{"formula": "ordered CsK₀.₅Rb₀.₅Se₃", "sg": "Cm", "xc": "hybrid DFT (HSE06)", "calculated E_gap [eV]": 1.79}
{"formula": "TiMnAs", "sg": "P-62m", "xc": "DFT (PBEsol)", "electronic density of states near the Fermi level (within about 0.2 eV) [states/eV per atom]": 0.734, "spin polarization around the Fermi energy [%]": 5.94, "highest spin moment of any atom [Bohr magnetons]": 0.397}
{"formula": "Ba2Hf13O22", "sg": "Cmce", "xc": "AM05", "remark": "doubtful: it includes the strain energy of another functional's geometry", "formation energy per atom [eV atom⁻¹]": -3.07}
{"formula": "Ni₂Ru₃Mo", "sg": "Amm2", "case": "uniaxially strained by -2% along [100]", "xc": "r2SCAN+rVV10", "mean atomic volume [Å^3/atom]": 12.7}
{"formula": "NaCs₂SbO₄", "sg": "I4̄", "case": "P = 1 GPa", "xc": "PET-OMat-S (machine-learned potential)", "mean atomic volume [Å^3/atom]": 22.0}
{"formula": "NaLiRaSnSe4", "sg": "I-4", "xc": "PET-MAD-S 1.6 (machine-learned potential)", "formation energy per atom [eV atom⁻¹]": -1.30}
{"formula": "ReF6", "sg": "P-31m", "xc": "DFT (LDA)", "mean atomic volume [Å^3/atom]": 11.4}
{"formula": "BiAg₂LiCl₆", "sg": "R3", "xc": "WC", "electron band mass [mₑ]": 1.05}
{"formula": "Al₄Nb₂Gd", "sg": "I4/mmm", "xc": "hybrid DFT (HSE06)", "electronic density of states near the Fermi level (within about 0.2 eV) [states/eV per atom]": 0.447, "spin polarization around the Fermi energy [%]": -0.41, "highest spin moment of any atom [Bohr magnetons]": 7.112}
{"formula": "AlMo₄GeC₂", "sg": "P6̄m2", "case": "-2.4% (101̄0) biaxial strain", "xc": "HSEsol", "electronic density of states near the Fermi level (within about 0.2 eV) [states/eV per atom]": 0.410, "elastic strain energy [meV atom⁻¹]": 21.16, "average in-plane stress (tensile positive) [GPa]": -11.30}
{"formula": "NbTaGe", "sg": "P4/nmm", "xc": "hybrid DFT (HSE06)", "electronic density of states near the Fermi level (within about 0.2 eV) [states/eV per atom]": 0.327}
{"formula": "WTi", "sg": "Cmmm", "xc": "EAM (force field)", "mean atomic volume [Å^3/atom]": 16.8}